Calculations on orthorhombic Nb2Mo3O14 [Pmn21, orthorhombic] with r2SCAN yield a modulus of rigidity (G) of 54 GPa and a Young's modulus of elasticity of 142 GPa.
With r2SCAN, we obtain for trigonal Co2CuTe [P-3m1, trigonal] a modulus of rigidity (G) of 14 GPa and a Young's modulus of elasticity of 37 GPa.